Calculated properties

KTe$_{2}$Se$_{6}$ (space group R$\bar{3}$m) was studied in r²SCAN, where its E$_{f}$ equals -0.04 eV/atom.
Within r²SCAN, In$_{5}$GaP$_{6}$ (space group Cm) (remark: doubtful: it includes the strain energy of another functional's geometry) is found to have an E$_{f}$ of -0.39 eV/atom.
Co$_{3}$Cu$_{3}$Al$_{2}$ (space group R$\bar{3}$m) was studied in GGA-PBEsol, where its E$_{f}$ equals -0.12 eV/atom.
Within r²SCAN, ordered AgCoAl$_{0.5}$Ga$_{0.5}$O$_{3}$ (space group Pmm2) (ferromagnetically ordered) (remark: doubtful: it includes the strain energy of another functional's geometry) is found to have an E$_{f}$ of -1.38 eV/atom.
Within GGA-PBE, Ga$_{3}$Al$_{3}$P$_{5}$As (space group Pmm2) is found to have an E$_{f}$ of -0.50 eV/atom.
Within GGA-PBE, Er4Mn3Ga8Ge8 (space group P4/mmm) is found to have an E$_{f}$ of -0.35 eV/atom.
Within MACE-MPA-0 (machine-learned potential), ordered In$_{0.4}$Ga$_{0.4}$Al$_{0.2}$As (space group C2) is found to have an E$_{f}$ of -0.32 eV/atom.
Within PBE+D3(BJ), LuIn$_{2}$Bi$_{2}$As (space group P$\bar{6}$m2) is found to have an E$_{f}$ of -0.14 eV/atom.
ScBN$_{2}$ (space group P$\bar{3}$m1) was studied in rev-vdW-DF2, where its E$_{f}$ equals -0.24 eV/atom.
Ti$_{2}$Mo$_{2}$CN (space group I$\bar{4}$m2) was studied in GGA-PBE (remark: doubtful: it includes the strain energy of another functional's geometry), where its E$_{f}$ equals -0.60 eV/atom.
Within MACE-MPA-0+D3(BJ) (machine-learned potential), a 2D slab of cadmium(II) chloride (CdCl$_{2}$) is found to have an E$_{f}$ of -1.24 eV/atom.
Cd$_{2}$AgSn$_{2}$ (space group I4$_{1}$/amd) was studied in revTPSS (remark: doubtful: it includes the strain energy of another functional's geometry), where its E$_{f}$ equals 0.05 eV/atom.
Within rev-vdW-DF2, Sn$_{2}$CGe (space group P3m1) is found to have an E$_{f}$ of 0.59 eV/atom.
Within r2SCAN+D3(BJ), ordered WSnS$_{3.5}$Se$_{0.5}$ (space group Pm) is found to have an E$_{f}$ of -0.40 eV/atom.
Within r²SCAN, TiVO4 (space group I41md) (remark: doubtful: it includes the strain energy of another functional's geometry) is found to have an E$_{f}$ of -2.96 eV/atom.
Within PBE+U, CsNiGaF$_{6}$ (space group Imma) is found to have an E$_{f}$ of -2.84 eV/atom.
Within PBE+D3(BJ), ordered MoSe$_{0.75}$Te$_{1.25}$ (space group Pm) is found to have an E$_{f}$ of -0.36 eV/atom.
Mn$_{2}$NCl (space group Pm) was studied in r2SCAN+rVV10 (remark: doubtful: it includes the strain energy of another functional's geometry), where its E$_{f}$ equals -0.68 eV/atom.
ordered In$_{0.25}$Ga$_{0.75}$Te$_{0.25}$Se$_{0.75}$ (space group P3m1) was studied in LDA (remark: doubtful: it includes the strain energy of another functional's geometry), where its E$_{f}$ equals -0.43 eV/atom.
Ga$_{4}$As$_{3}$F$_{3}$ (space group C2) was studied in PET-MAD-S 1.6 (machine-learned potential), where its E$_{f}$ equals -1.13 eV/atom.
Within TPSS, HfVO$_{4}$ (space group P4/mmm) (remark: doubtful: it includes the strain energy of another functional's geometry) is found to have an E$_{f}$ of -2.76 eV/atom.
Within SevenNet-0 (machine-learned potential), Ca$_{3}$O$_{2}$Se (space group P$\bar{3}$m1) is found to have an E$_{f}$ of -2.48 eV/atom.
Within LDA, ordered GeS$_{0.5}$Se$_{0.5}$ (space group R$\bar{3}$m) is found to have an E$_{f}$ of -0.27 eV/atom.
Within GGA-PBEsol, BaFe$_{2}$HfO$_{6}$ (space group R3) is found to have an E$_{f}$ of -2.29 eV/atom.